Computed values

[GGA-PBE] B20 NiSi (P213), (001) surface, 9.0 Å film: surface energy per unit area = 0.8 J/m²
[PET-OMat-S (machine-learned potential)] monoclinic AuCu3Sn4(010) surface (C2/m, no. 12), thickness t = 10.5 Å: surface energy per unit area = 0.7 J/m²
[vdW-DF-C09] rhombohedral MgPbCSe(11-20) surface (R3m, no. 160), thickness t = 3.9 Å (remark: doubtful: it includes the strain energy of another functional's geometry): surface energy per unit area = 0.6 J/m²
[GGA-PBEsol] ullmannite (NiSbS), (001) facet, thickness t = 8.8 Å: surface energy per unit area = 0.6 J/m²
[r²SCAN] orthorhombic PtNiGeSi(100) surface (Pmn21, no. 31), thickness t = 7.1 Å (remark: doubtful: it includes the strain energy of another functional's geometry): surface energy per unit area = 1.6 J/m²
[GGA-PBEsol] trigonal SnO2(0001) surface (P3121, no. 152), thickness t = 8.3 Å: surface energy per unit area = 0.5 J/m²
[GGA-PBEsol] monoclinic AlNO4(100) surface (P21, no. 4), thickness t = 3.9 Å: surface energy per unit area = 0.2 J/m²
[PET-OMat-S (machine-learned potential)] zinc-blende TaC(110) surface, thickness t = 6.7 Å: surface energy per unit area = 2.0 J/m² [experimental value: TaC (phase not stated): mean surface energy = 1.29 J/m² (1373 K)]